Crystal, Space group, Functional, Result
Al₆GaZn₈, P-3, r2SCAN, N_3d(E_F) of Zn in states/(eV·Zn atom) 0.013; N_4s(E_F) of Ga in states/(eV·Ga atom) 0.11; N_4p(E_F) of Ga in states/(eV·Ga atom) 0.31; N_3p(E_F) of Al in states/(eV·Al atom) 0.28
SnAu₅Ca₂, I4mm, r2SCAN, N_3d(E_F) of Ca in states/(eV·Ca atom) 0.32; N_5d(E_F) of Au in states/(eV·Au atom) 0.064; N_5s(E_F) of Sn in states/(eV·Sn atom) 0.066; N_5p(E_F) of Sn in states/(eV·Sn atom) 0.47
In5Sn6, C2/m, r2SCAN, N_5s(E_F) of In in states/(eV·In atom) 0.12; N_5p(E_F) of In in states/(eV·In atom) 0.25; N_5s(E_F) of Sn in states/(eV·Sn atom) 0.064; N_5p(E_F) of Sn in states/(eV·Sn atom) 0.38
Cu₉MgSb₂, R-3m, r2SCAN, N_3d(E_F) of Cu in states/(eV·Cu atom) 0.075; N_5s(E_F) of Sb in states/(eV·Sb atom) 0.022; N_5p(E_F) of Sb in states/(eV·Sb atom) 0.42
PuPa₃K₄Te₈, R-3m, r²SCAN+rVV10, N_6d(E_F) of Pa in states/(eV·Pa atom) 0.59; N_5f(E_F) of Pa in states/(eV·Pa atom) 0.80; N_6d(E_F) of Pu in states/(eV·Pu atom) 0.19; N_5f(E_F) of Pu in states/(eV·Pu atom) 2.94; N_5s(E_F) of Te in states/(eV·Te atom) 0.006; N_5p(E_F) of Te in states/(eV·Te atom) 0.050
MgFeAl4, Pmma, r2SCAN, N_3d(E_F) of Fe in states/(eV·Fe atom) 0.53; N_3p(E_F) of Al in states/(eV·Al atom) 0.16
NiTaHfSi₂, C2/m, r2SCAN, N_5d(E_F) of Hf in states/(eV·Hf atom) 0.68; N_5d(E_F) of Ta in states/(eV·Ta atom) 0.73; N_3d(E_F) of Ni in states/(eV·Ni atom) 0.42; N_3p(E_F) of Si in states/(eV·Si atom) 0.11
RuCoTaSc, P4mm, r2SCAN, N_3d(E_F) of Sc in states/(eV·Sc atom) 0.37; N_5d(E_F) of Ta in states/(eV·Ta atom) 0.72; N_3d(E_F) of Co in states/(eV·Co atom) 0.26; N_4d(E_F) of Ru in states/(eV·Ru atom) 0.24
Fe₂MnMgC, P4/mmm, r2SCAN, N_3d(E_F) of Mn in states/(eV·Mn atom) 0.39; N_3d(E_F) of Fe in states/(eV·Fe atom) 0.67; N_2p(E_F) of C in states/(eV·C atom) 0.18
ScRuIrAl, F-43m, r2SCAN, N_3d(E_F) of Sc in states/(eV·Sc atom) 0.42; N_4d(E_F) of Ru in states/(eV·Ru atom) 0.87; N_5d(E_F) of Ir in states/(eV·Ir atom) 0.38; N_3p(E_F) of Al in states/(eV·Al atom) 0.41
Ag₄LaSr, Immm, r2SCAN, N_4d(E_F) of Sr in states/(eV·Sr atom) 0.74; N_5d(E_F) of La in states/(eV·La atom) 1.86; N_4f(E_F) of La in states/(eV·La atom) 0.18; N_4d(E_F) of Ag in states/(eV·Ag atom) 0.039
Zn₄Au₃RhLa₂, P-4m2, r2SCAN, N_5d(E_F) of La in states/(eV·La atom) 0.98; N_4f(E_F) of La in states/(eV·La atom) 0.13; N_4d(E_F) of Rh in states/(eV·Rh atom) 0.37; N_5d(E_F) of Au in states/(eV·Au atom) 0.067; N_3d(E_F) of Zn in states/(eV·Zn atom) 0.009
Co₇Sc₃B₂, R-3m, r2SCAN, N_3d(E_F) of Sc in states/(eV·Sc atom) 0.27; N_3d(E_F) of Co in states/(eV·Co atom) 0.56; N_2p(E_F) of B in states/(eV·B atom) 0.12
Bi₂NiLa₄, I4/mmm, r²SCAN+rVV10, N_5d(E_F) of La in states/(eV·La atom) 1.10; N_4f(E_F) of La in states/(eV·La atom) 0.11; N_3d(E_F) of Ni in states/(eV·Ni atom) 0.18; N_6s(E_F) of Bi in states/(eV·Bi atom) 0.009; N_6p(E_F) of Bi in states/(eV·Bi atom) 0.11
Sc2Ti4Ga3N3, C2/c, r2SCAN, N_3d(E_F) of Sc in states/(eV·Sc atom) 0.51; N_3d(E_F) of Ti in states/(eV·Ti atom) 0.63; N_4s(E_F) of Ga in states/(eV·Ga atom) 0.037; N_4p(E_F) of Ga in states/(eV·Ga atom) 0.16; N_2p(E_F) of N in states/(eV·N atom) 0.042
Zr2Rh2Ga3, C2/m, r2SCAN, N_4d(E_F) of Zr in states/(eV·Zr atom) 0.70; N_4d(E_F) of Rh in states/(eV·Rh atom) 0.43; N_4s(E_F) of Ga in states/(eV·Ga atom) 0.024; N_4p(E_F) of Ga in states/(eV·Ga atom) 0.26
SnZn₂Ag₈, P2/m, r2SCAN, N_4d(E_F) of Ag in states/(eV·Ag atom) 0.041; N_3d(E_F) of Zn in states/(eV·Zn atom) 0.004; N_5s(E_F) of Sn in states/(eV·Sn atom) 0.063; N_5p(E_F) of Sn in states/(eV·Sn atom) 0.66
Bi₅Ba₃, Fdd2, r²SCAN+rVV10, N_5d(E_F) of Ba in states/(eV·Ba atom) 0.22; N_6s(E_F) of Bi in states/(eV·Bi atom) 0.046; N_6p(E_F) of Bi in states/(eV·Bi atom) 0.41
GaMn₂, I4/mmm, r2SCAN, N_3d(E_F) of Mn in states/(eV·Mn atom) 0.96; N_4s(E_F) of Ga in states/(eV·Ga atom) 0.036; N_4p(E_F) of Ga in states/(eV·Ga atom) 0.25
Au₅Pt₂Ba₁₂, C2/m, r2SCAN, N_5d(E_F) of Ba in states/(eV·Ba atom) 0.83; N_5d(E_F) of Pt in states/(eV·Pt atom) 0.037; N_5d(E_F) of Au in states/(eV·Au atom) 0.024
ZnIr₂Sc₂, C2/c, r2SCAN, N_3d(E_F) of Sc in states/(eV·Sc atom) 0.38; N_5d(E_F) of Ir in states/(eV·Ir atom) 0.25; N_3d(E_F) of Zn in states/(eV·Zn atom) 0.012
Ti₆ON₂, P-31m, r2SCAN, N_3d(E_F) of Ti in states/(eV·Ti atom) 0.88; N_2p(E_F) of O in states/(eV·O atom) 0.060; N_2p(E_F) of N in states/(eV·N atom) 0.092
Y2FeAl8, P4/mmm, r2SCAN, N_4d(E_F) of Y in states/(eV·Y atom) 0.39; N_3d(E_F) of Fe in states/(eV·Fe atom) 0.76; N_3p(E_F) of Al in states/(eV·Al atom) 0.17
Ir₈Nb, I4/mmm, r2SCAN, N_4d(E_F) of Nb in states/(eV·Nb atom) 0.25; N_5d(E_F) of Ir in states/(eV·Ir atom) 0.77